compound & space group & theory & result \\
\hline
MoCuTe$_2$S$_6$ & No. 29 & r2SCAN+rVV10 & formation energy -0.27 eV/atom \\
CsF$_3$ & No. 140 & DFT (r2SCAN) & volume 20.8 Å³/atom \\
ZnSnSb2 & Pmma & r2SCAN+rVV10 & shear modulus 25 GPa; Young's modulus 65 GPa \\
Hg$_2$PoTe & No. 65 & r2SCAN+rVV10 & magnetic moment 0.00 μB/atom \\
CuNi$_3$ & No. 194 & DFT (r2SCAN) & largest atomic moment 0.63 μB; magnetisation 0.47 T; size of the spin polarisation at Fermi level 59 %; lead of parallel spins over the best other order 31 meV per magnetic atom \\
WPdCa$_2$O$_6$(011) surface & No. 14 & DFT (r2SCAN) & surface energy 0.92 J/m2 \\
FeO$_3$ & No. 23 & r2SCAN+U & formation energy -0.73 eV/atom \\
ZrPdCa$_2$O$_6$ & No. 14 & DFT (r2SCAN) & formation energy -2.63 eV/atom \\